Computed values

Crystal	Case	Theory	Remark	Vacuum level (VL) offset of the +P face with respect to the −P face [eV]
unsupported 5-cation-layer (111) slab cleaved from ferroelectric o-Hf₀.₅Zr₀.₅O₂ (Pca21)	polar axis c, Hf and Zr in alternate planes, with 1 × (O replaced by N on the positive face and H⁺ added on the negative face) per 45 Å² cell	PBEsol on r²SCAN+rVV10 geometries	not checked against measurements; sensitive to the arrangement of H	0.68
a free-standing (111) film of 3 cation layers cut from polar orthorhombic (Pca21) HfO2	polar axis c, with 1 × (OH⁻ added on the positive face and H⁺ added on the negative face) per 45 Å² cell	LDA on r²SCAN+rVV10 geometries	not checked against measurements; sensitive to the arrangement of H	0.37
a free-standing (011) film of 12 cation layers cut from polar orthorhombic (Pca21) ZrO2	polar axis c, with 3 H2O taken up on each face and 1 × (H⁺ taken off on the positive face and H⁺ added on the negative face) per 38 Å² cell	LDA on r²SCAN+rVV10 geometries	not checked against measurements; sensitive to the arrangement of H	0.38